Calculated properties

GAM predicts that InSbS2 (P4/mmm, tetragonal) has a bulk modulus of 44 GPa.

HSE06 predicts that L12 Pt3Ge (Pm-3m) has a bulk modulus of 235 GPa.

PBEsol predicts that Fe4Ir2GaGe (P-4m2, tetragonal) has a bulk modulus of 227 GPa.

SevenNet-l3i5 (machine-learned potential) gives Ca2Pt (Fm-3m) a bulk modulus of 42 GPa.